Simulation summary

Formula & Symmetry & Case & Method & Remark & Result \\
\hline
hexagonal Ti3GaN2 & P63/mmc, no. 194 & Mn substitutional on Ti (MnTi) (3-fold site), 1 out of 24 & r²SCAN+rVV10 & - & density of electronic states g(E) within roughly 0.4 eV on either side of the Fermi level 0.453 states/eV per atom; spin polarization P close to the Fermi level -1.69 %; net spin magnetisation per cell 2.936 μB; max. atomic spin moment ms 3.530 μB \\
monoclinic Sr2N2Cl & C2/c, no. 15 & (010) face, 4.1 Å thick film & LDA & doubtful: it includes the strain energy of another functional's geometry & surface formation energy 0.92 J/m^2 \\
dhcp FeH & P63/mmc & (11-20) surface, 3.9 Å film & HISS & doubtful: the cells may be in different spin or electronic states, so their differences needn't come from the stated change & net magnetic moment μ 1.46 μ_B/atom \\
tetragonal Sn2HgS3 & I4/mmm, no. 139 & (110) face, 11.5 Å thick film & GGA-PBEsol & - & calculated minimum direct energy gap 0.689 eV \\
monoclinic Y2GaSnGe & P21/m, no. 11 & - & GGA-PBEsol & - & density of electronic states g(E) within roughly 0.4 eV on either side of the Fermi level 0.535 states/eV per atom \\
cubic ScIr2In & Fm-3m, no. 225 & neutral antisite Sc on the In sublattice (ScIn), 32 atoms per supercell & r²SCAN+SOC & doubtful: the average over energy may be far from the value at the Fermi level itself, and can even change the other way & density of electronic states g(E) within roughly 0.4 eV on either side of the Fermi level 0.255 states/eV per atom \\
Hf5In3 & - & (110) film, t_film ≈ 11 Å, surface ∥ parent {100}_cubic, outermost In → Ga & GGA-PBEsol & - & average distance from each atom to its closest neighbor 2.983 angstrom; height difference Δz between the highest and lowest atoms 8.455 angstrom; distance from a substituent to the closest unsubstituted atom of the slab 2.947 angstrom \\
Heusler TaCo2Al & - & (110) face, 6.2 Å thick film & HISS & - & net magnetic moment μ 0.57 μ_B/atom \\
trigonal Sr3Cu2Zn2Sb4 & P-3m1, no. 164 & Ga substitutional on Zn (GaZn), 1 out of 6 & HSE06 & - & calculated highest occupied to lowest unoccupied eigenvalue gap 0.000 eV \\
tetragonal Sc4Ga2O & I4/mmm, no. 139 & (100) face, 8.4 Å thick film & SevenNet-l3i5 (machine-learned potential) & - & surface formation energy 0.99 J/m^2 \\
triclinic Y8IrZn2 & P-1, no. 2 & neutral antisite Y on the Zn sublattice (YZn), 33 atoms per supercell & BEEF-vdW & - & density of electronic states g(E) within roughly 0.4 eV on either side of the Fermi level 0.967 states/eV per atom \\
trigonal ordered Hf0.5Ti1.5Al & P-3m1, no. 164 & vanadium substitutional on Hf, 1 out of 6 & N12 & doubtful: it includes the strain energy of another functional's geometry & energy of substitution 0.61 eV \\
monoclinic hafnium triselenide & P21/m, no. 11 & Co substitutional on Se (CoSe) (site 1 of 3), 1 out of 24 & r²SCAN+rVV10 & doubtful & energy of substitution 1.01 eV \\
trigonal In4GaAlP6 & P3m1, no. 156 & neutral P vacancy (VP) (site 4 of 6), 48 atoms per supercell & DD-RSH-CAM & - & calculated highest occupied to lowest unoccupied eigenvalue gap 0.000 eV \\
rhombohedral AgCrTe2 & R-3m, no. 166 & (10-10) face, 4.5 Å thick film & r²SCAN & - & density of electronic states g(E) within roughly 0.2 eV on either side of the Fermi level 0.354 states/eV per atom; spin polarization P close to the Fermi level 71.30 %; max. atomic spin moment ms 4.022 μB \\
InAuZrTe3 & - & (010) film, with a thickness of about 8 Å, orientation given in the ordered crystal's own axes & r²SCAN & - & work function φ 3.98 eV \\
TbTiSi & P4/nmm & (100) surface, 6.0 Å film & GGA-PBEsol & - & average distance from each atom to its closest neighbor 2.689 angstrom; slab thickness d between the centres of the outermost atoms 3.959 angstrom; closest atom–atom distance 2.559 angstrom \\
rhombohedral Y8CN3 & R-3m, no. 166 & neutral native Y interstitial (Y_i), pure-element reservoirs, 48-atom supercell & GGA-PBEsol & - & energy of formation 3.66 eV \\
tetragonal Sc2InN3 & P4/nmm, no. 129 & (100) face, 9.6 Å thick film & HSE06 & - & electron affinity χ 3.10 eV \\
monoclinic ordered HfS0.5Se1.5 & P21/m, no. 11 & sheet, 1-layer slab & r²SCAN+D3(BJ) & - & formation energy -1.55 eV atom⁻¹ \\
rhombohedral RuCo & R-3m, no. 166 & Ag substitutional on Ru (AgRu) (next to 6 Co and 6 Ru), doped with 25% silver & GAM & - & density of electronic states g(E) within roughly 0.4 eV on either side of the Fermi level 1.248 states/eV per atom; spin polarization P close to the Fermi level -34.42 %; net spin magnetisation per cell 8.226 μB; max. atomic spin moment ms 1.933 μB \\
rhombohedral CuAg3Al4O8 & R-3m, no. 166 & - & LDA & doubtful: it includes the strain energy of another functional's geometry & mixing energy relative to CuAlO2 and AgAlO2 in the R-3m structure 9.655 meV atom⁻¹ \\
InGa4PAs4 & Imm2 & (100) surface, 8.1 Å film & GGA-PBEsol & - & ionization energy 4.88 eV \\
Y2Pd5Si2 & P4/mmm & Sn substituting for Si, 1 in 8 & r²SCAN+SOC & - & density of electronic states g(E) within roughly 0.4 eV on either side of the Fermi level 0.331 states/eV per atom \\
Dion–Jacobson CsBiNb2O7 & - & neutral Nb vacancy (VNb), 44 atoms per supercell & r²SCAN & - & net spin magnetisation per cell 3 μB; max. atomic spin moment ms 0.670 μB \\
monoclinic Ti3Se4 & C2/m, no. 12 & (110) face, 16.6 Å thick film & HSE06 & - & density of electronic states g(E) within roughly 0.2 eV on either side of the Fermi level 0.349 states/eV per atom \\
orthorhombic AgCuAu2Sn2 & Cmme, no. 67 & (110) face, 10.6 Å thick film & r²SCAN+SOC & - & work function φ 4.41 eV \\
orthorhombic MgSiSbAs & I212121, no. 24 & - & mBEEF & - & formation energy -0.23 eV atom⁻¹ \\
IrPtSn4 & P4/mmm & Ni substituting for Ir, 1 in 4 & PET-OMat-S (machine-learned potential) & - & energy of substitution 0.52 eV \\
monoclinic Ca2FeIrO6 & C2/m, no. 12 & neutral O vacancy (VO) (3-fold site), pure-element reservoirs, 40-atom supercell & LDA & not the ground state; doubtful: it includes the strain energy of another functional's geometry & energy of formation 3.50 eV \\
orthorhombic In2AlP3 & Cmc21, no. 36 & (110) face, 4.0 Å thick film & LDA & doubtful: it includes the strain energy of another functional's geometry & surface formation energy 0.67 J/m^2 \\
rhombohedral TiCoPtAl & R3m, no. 160 & - & HSE12s & - & calculated widest DOS gap near the Fermi level EF 0.475 eV; calculated highest occupied to lowest unoccupied eigenvalue gap 0.475 eV; max. atomic spin moment ms 1.951 μB \\